DFT results

crystal	symmetry	system	functional	substitutional energy [eV]
In2Al2P3Sb	R3m	Sn substituting for Sb, 1 in 4	GGA-PBEsol	0.28